DFT results

Cs2SrMnBr6 (cesium strontium manganese bromide) (P-3m1) | r²SCAN | ΔE_f: -2.04 eV/atom